First-principles data

PBEsol on r2SCAN geometries predicts that dissolved Y in CoSi2 (Fm-3m) (rich limits set by the pure elements or spontaneous vacancies, ignoring other compounds) (remark: the same calculation in r2SCAN missed its lab check; this route is in doubt) has an equilibrium E$_{a}$ for Co-vacancy-assisted diffusion from the ground-state site, Co-rich of 6.27 eV and an equilibrium activation energy Q for diffusion via Co vacancies in the Si-rich limit, measured from its lowest-energy site of 1.93 eV.